{"formula": "tetragonal Ba2TiPbO6", "sg": "P4/mmm, No. 123", "xc": "r2SCAN", "heat of formation [eV per atom]": -2.67}